Simulation summary

When Fe4SbAs3S4 [P1] is calculated with PET-OMat-S (machine-learned potential), the bulk modulus B0 is 152 GPa.
We ran PBE+D3(BJ) on a nanosheet of BiSbSTe2 [R3m] (1 layer) and found that its direction-averaged hole mass mh (harmonic mean) is 0.289 m_e.